Calculated properties

We ran r²SCAN on a B interstitial in hexagonal V2AlC (vanadium aluminum carbide) (P6_3/mmc) (most stable site, B next to 3 Al and 3 V) and found that its B vibrational energy ħω (lowest of three modes, frozen host lattice) is 23 meV, its B LVM energy (middle of 3 modes, fixed host) is 77 meV and its highest B vibrational frequency ħω in the rigid-lattice approximation is 77 meV.